DFT results

formula & symmetry & theory & result \\
\hline
NH4CuPO4·H2O & P21/c, no. 14 & r2SCAN+rVV10 shifted to the HSE06 gap & n (λ = 589 nm, E at 27° to c) 1.61; refractive index at 589 nm in a direction 32° from the a axis 1.65; refractive index along the b axis at 589 nm 1.65 \\
Ag1 Ga1 O4 Zn2 & I-42m, no. 121 & r2SCAN shifted to the HSE06 gap & no(589 nm) 2.36; n (E ∥ c, λ = 589 nm) 2.23 \\